r²SCAN run on lithium tetrabromogallate (space group P21/c) finished: ε_∞ (r2SCAN) = 3.25